Calculated properties

compound	symmetry	method	result
Cr6 S8 Sr1	R-3, #148	r2SCAN meta-GGA	average net Bader charge per Sr atom 1.61 e; average net Bader charge per Cr atom 1.19 e; average net Bader charge per S atom -1.09 e
As2 In2 O7 Sr1	R32, #155	r2SCAN meta-GGA	average net Bader charge per Sr atom 1.71 e; average net Bader charge per In atom 1.90 e; average net Bader charge per As atom 1.74 e; average net Bader charge per O atom -1.28 e